AuInPd$_2$ in P4mm, #99 was studied in MACE-MPA-0 (machine-learned potential), where its cell volume per atom equals 17.7 Å³ per atom.

Cd$_5$Cu in P4/mmm, #123 was studied in optB88-vdW, where its cell volume per atom equals 20.6 Å³ per atom.

MoSnO4 in P213 was studied in r²SCAN+rVV10, where its cell volume per atom equals 15.5 Å³ per atom.

Within LDA, RbTlBa2Cl6 in R3 is found to have a cell volume per atom of 34.5 Å³ per atom.